DFT results

clean Ru(0001), tricarbonyl(trimethylenemethane)ruthenium adsorbed on a full inhibitor layer of imidazole (bound by imidazole → C3H3N2* + ½ H2; 4.4 per nm²), less one molecule per cell,, 1.57 nm² cell | transition-state theory on optB88-vdW//r²SCAN+rVV10 (remark: not checked against measurements; with estimated vibrations) | Arrhenius activation energy of molecular desorption (250 °C) 0.77 eV | log10 of the rate constant of molecular desorption in s⁻¹ (150 °C) 8.3 | log10 of the rate constant of molecular desorption in s⁻¹ (250 °C) 10.1 | log10 of the rate constant of molecular desorption in s⁻¹ (350 °C) 11.3
amorphous HfO2 with 6.7 OH per nm², Hf(NO3)4 adsorbed on a full inhibitor layer of bis(dimethylamino)dimethylsilane (bound by SiMe2(NMe2)2 + H* → SiC4H12N* + C2H7N; 1.7 per nm²), 1.19 nm² cell | transition-state theory on HSE06-D3(BJ)//r²SCAN+rVV10 (remark: not checked against measurements; one patch of a glass that a learned potential made; with estimated vibrations) | Arrhenius activation energy of molecular desorption (250 °C) 0.54 eV | log10 of the rate constant of molecular desorption in s⁻¹ (150 °C) 11.1 | log10 of the rate constant of molecular desorption in s⁻¹ (250 °C) 12.4
amorphous SiO2 with 4.1 OH per nm², MoCl5 adsorbed on a full inhibitor layer of (dimethylamino)dimethyl(octyl)silane (bound by SiMe2(nOct)(NMe2) + H* → SiC10H23* + C2H7N; 2.8 per nm²), less one molecule per cell,, 1.45 nm² cell | transition-state theory on optB88-vdW//r²SCAN+rVV10 (remark: not checked against measurements; a better pose may have been missed; one patch of a glass that a learned potential made; the reference layer relaxed to a lower form; the slab has a lower form; with estimated vibrations) | Arrhenius activation energy of molecular desorption (400 °C) 0.75 eV | log10 of the rate constant of molecular desorption in s⁻¹ (250 °C) 9.3 | log10 of the rate constant of molecular desorption in s⁻¹ (400 °C) 11.0 | log10 of the rate constant of molecular desorption in s⁻¹ (550 °C) 12.0
OH-terminated amorphous Al2O3 (7.2 OH nm⁻²), MoCl5 adsorbed on a full inhibitor layer of benzoic acid (bound by PhCOOH + OH* → C7H5O2* + H2O; 4.5 per nm²), less one molecule per cell,, 1.11 nm² cell | transition-state theory on HSE06-D3(BJ)//r²SCAN+rVV10 (remark: not checked against measurements; one patch of a glass that a learned potential made; the slab has a lower form; with estimated vibrations) | Arrhenius activation energy of molecular desorption (400 °C) 0.74 eV | log10 of the rate constant of molecular desorption in s⁻¹ (250 °C) 9.4 | log10 of the rate constant of molecular desorption in s⁻¹ (400 °C) 11.0 | log10 of the rate constant of molecular desorption in s⁻¹ (550 °C) 12.0